Calculated properties

AlN(10-10), with one F on each top Al and one H on each top N, after adsorbing 4.3 HF per nm², cell area 0.93 nm² by HSE06//r2SCAN+rVV10 (remark: a rebuilt layer, which a real surface needn't reach) -> highest occupied state of the slab's upper half relative to the vacuum level -7.54 eV, CBM of the slab's upper half vs. vacuum -2.35 eV